## clean (0001)-oriented α-Al<sub>2</sub>O<sub>3</sub> surface, surface Al atom (bonded to 3 O, and to F of the adsorbate; 0.5 Å above the adsorbate-free surface's top heavy atom; one of 2 alike) beside reacted WF6 (split into F4W (on Al and O) and 2 × F (on Al)), adsorbed at a surface density of 0.73 × 10¹⁴ per cm²
HSE06 ΔSCF on r²SCAN+rVV10 geometries results
remark: its lab check passed, but had no case like this; other products may be lower
core-level Al 2p3/2 binding-energy shift (relative to the substrate's own line): -0.12 eV